La4Br5Cl(010) slab (space group C2/m, No. 12), slab thickness = 8.0 Å
functional: TM
remark: doubtful: it includes the strain energy of another functional's geometry
surface energy γ: 0.6 J/m2

VMoTaO6(100) slab (space group P-42_1m, No. 113), slab thickness = 4.8 Å
functional: PBEsol
remark: doubtful: differences from other cells or methods may come from unequal k-meshes, smearings or other settings
largest local magnetic moment (spin contribution): 0.796 μ_B